DFT results

crystal & symmetry & method & enthalpy of formation [eV atom⁻¹] \\
\hline
intermetallic Sr$_2$Pd$_3$Ga$_9$ & C2/c & r²SCAN & -0.55 \\
Ir$_3$PtCu$_2$B$_3$ (iridium platinum copper boride) & Amm2 & r²SCAN & -0.19 \\
intermetallic Sr$_2$Pt$_4$Sn$_3$Bi & P-4m2 & r²SCAN & -0.78 \\
ErFe6Ga6 & Immm & r²SCAN & -0.28 \\